* beta-silicon nitride, Bi_Si, M_tot = 0 μ_B at q = -1, M_tot = 1 μ_B at q = -2: r2SCAN (remark: it has rearranged away from the named sites; such energies were too low in their lab check) vertical photoionisation energy for electron release from charge state -2 1.82 eV, vertical emission energy for recombination of a valence band hole with the defect in charge state -2 3.17 eV